Computed values

YLuAgO2 (space group I4mm)
functional: optPBE-vdW
density of states within about 0.2 eV of the Fermi energy: 0.208 states/eV per atom

alpha-Sn, +1.6% uniaxial strain along [001], other dimensions held
functional: LDA+SOC
density of states within about 0.2 eV of the Fermi energy: 0.096 states/eV per atom

RuNi2Cu (space group P-6m2), -0.5% biaxial strain in the (11-20) plane
functional: r2SCAN+rVV10
density of states within about 0.2 eV of the Fermi energy: 0.949 states/eV per atom
mean magnitude of the group velocity on the Fermi surface: 3.554 10⁵ m/s
strain-induced change in total energy: 0.701 meV atom⁻¹
mean in-plane stress σ∥ (positive = tensile): -2.002 GPa

HfZn3 (space group Pm-3m)
functional: HSE
density of states within about 0.2 eV of the Fermi energy: 0.503 states/eV per atom
mean magnitude of the group velocity on the Fermi surface: 5.888 10⁵ m/s